Simulation summary

| Compound | Space group | Method | Shear modulus [GPa] | Young's modulus of elasticity [GPa] |
|---|---|---|---|---|
| MnGa | P21 | r²SCAN | 29 | 77 |